Computed values

We ran r2SCAN on tetragonal NiTiSrAs2 (#119) and found that its lattice parameter a is 3.966 angstrom, its c lattice constant is 12.91 angstrom, its ρ_calc is 5.626 g cm⁻³, its nearest-neighbor distance averaged over all atoms is 2.632 angstrom and its shortest interatomic distance is 2.462 angstrom.